r²SCAN gives HgScAu in P-62m a density of electronic states g(E) within roughly 0.4 eV on either side of the Fermi level of 0.642 states/eV per atom, a Hill shear modulus of 29.50 GPa, a Young's modulus (Voigt–Reuss–Hill average) of 80.68 GPa, a c<sub>11</sub> of 164.2 GPa, a c<sub>12</sub> of 103.3 GPa and a c<sub>13</sub> of 83.88 GPa.
r²SCAN predicts that TaTiV<sub>5</sub>Pd in Immm has a formation energy of 0.00 eV per atom.
r²SCAN gives RbCuCrTe<sub>2</sub> in I-4m2 a magnetic moment of 0.80 μB/atom.
r²SCAN+D3(BJ) predicts that C<sub>2</sub>H<sub>6</sub>N<sub>4</sub>Se<sub>2</sub> in P2<sub>1</sub>/c has a calculated E<sub>g</sub> (direct) of 1.513 eV.
GGA-PBEsol gives SnGe3S4 in Pmmm a formation energy of -0.30 eV per atom.
HSE predicts that Pb3Cd2Te5 in R-3m has a calculated E<sub>g</sub> (direct) of 1.099 eV.
HSE predicts that Cu<sub>2</sub>B<sub>2</sub>S<sub>3</sub>Se in Pc has a calculated E<sub>gap</sub> of 2.57 eV.
TM predicts that Sr5Ag in P4/mmm (-1% biaxial strain in the (100) plane) has a density of electronic states g(E) within roughly 0.2 eV on either side of the Fermi level of 1.140 states/eV per atom.
r²SCAN+rVV10 predicts that MnTe<sub>2</sub> in Fd-3m has a calculated E<sub>gap</sub> of 0.00 eV.
r²SCAN predicts that FeCoPtNi in Pmmm (+0.5% biaxial strain in the (001) plane) has a calculated E<sub>gap</sub> of 0.00 eV.
GGA-PBEsol gives LaRuAuGa<sub>2</sub> in P4/nmm a calculated E<sub>gap</sub> of 0.00 eV.
GGA-PBEsol predicts that Sc<sub>2</sub>TeSe in R3m (R3m chemical order, 40% hetero-pairs) has a volume per atom of 21.8 Å^3/atom.